Computed values

| Crystal | System | Functional | Remark | Result |
|---|---|---|---|---|
| Si at the Σ9 (221)[1-10] symmetric tilt grain boundary in fcc Cu | substituting for Cu, 1.3 solute atoms per nm² | r2SCAN | - | shortest silicon-copper distance 2.33 angstrom; Bader charge on the silicon solute 0.13 e; grain boundary expansion relative to the clean boundary, measured along the boundary normal -0.02 angstrom |
| Si on the Cu site at the (101)[010] symmetric tilt grain boundary of θ-CuAl$_{2}$ | solute coverage of 4.34 nm⁻² | r2SCAN | a lower structure of the clean boundary exists; the solute's site lies off the boundary plane | shortest silicon-copper distance 2.42 angstrom; shortest silicon-aluminum distance 2.47 angstrom; Bader charge on the silicon solute -1.84 e; grain boundary expansion relative to the clean boundary, measured along the boundary normal 0.23 angstrom |